According to AM05, Ga2AlPAs2 (space group P3m1) (-1.5% biaxial strain in the (11-20) plane) has a directionally averaged hole effective mass (harmonic mean) of 0.161 m0.
At the DFT (PBE) level, Sc2CaSi2O8 (space group P-3c1) (biaxial ε∥ = -0.8%, (0001) plane) shows an εzz (z normal to the (0001) plane) of 0.848 %.
According to DFT (PBE), PtCs2C2 (space group P-3m1) (biaxial ε∥ = -2.25%, (10-10) plane) has an effective mass of electrons of 0.29 m0.
According to PET-OMat-S (machine-learned potential), WCrB8 (space group C2/m) (-3% biaxial strain in the (100) plane) has a strain energy of 30.40 meV per atom and an average in-plane stress (tensile positive) of -21.40 GPa.
According to DFT (PBEsol), NiPtIr3Si5 (space group P4mm) (remark: doubtful: it includes the strain energy of another functional's geometry) has a ΔEf of -0.35 eV/atom.
At the RPBE level, C3Si (space group P-4m2) shows a lowest optical phonon frequency at Γ (imaginary shown as negative) of 473.2 1/cm and an orientationally averaged electronic relative permittivity εr,∞ of 7.194.
According to MACE-MPA-0 (machine-learned potential), TaZnScSrO6 (space group F-43m) has a volume of 12.7 Å³/atom.
At the DFT (PBEsol) level, zinc-blende ZnS (space group F-43m) (+0.5% biaxial strain in the (001) plane) shows a lowest optical phonon frequency at Γ (imaginary shown as negative) of 279.0 1/cm.
At the PET-OMat-S (machine-learned potential) level, NiPd2Si6 (space group I4/mmm) shows a ΔEf of -0.25 eV/atom.
According to PET-OMat-S (machine-learned potential), L12 Fe3Pd (space group Pm-3m) has a ΔEf of 0.07 eV/atom.
According to DFT (PBE), Sm3GeNiS7 (space group P63) has a lattice parameter a of 10.10 Å and a c lattice constant of 5.774 Å.
At the DFT (PBE) level, RbNiCl3 (space group P63/mmc) (-2.25% biaxial strain in the (0001) plane, other dimensions held) (remark: doubtful) shows a directionally averaged hole effective mass (harmonic mean) of 1.557 m0.